{"compound": "bare (111) face of Cu₂O", "system": "Br atom (bonded to Cu of the surface) of reacted HBr (split into Br (on Cu) and H (on O)), θ = 0.81 nm⁻²", "method": "r²SCAN+rVV10", "remark": "another termination may be more stable; the surface is metastable, as it has a lower form; includes a rearrangement of the slab; other products may be lower", "bond length Br-Cu (to the surface) [Å]": 2.23, "height above the adsorbate-free surface's top heavy atom [Å]": 1.5}